Simulation summary

When InIrSn (space group F4̄3m) is calculated with r2SCAN, the permittivity at 633 nm (ε1) is -1.0 and the permittivity at 633 nm (ε2) is 7.7.
When CeCl₈Li₂Pu (space group P2/m) is calculated with r2SCAN+U, the energy above hull is 75 meV/atom and the density is 3.51 g/cm³.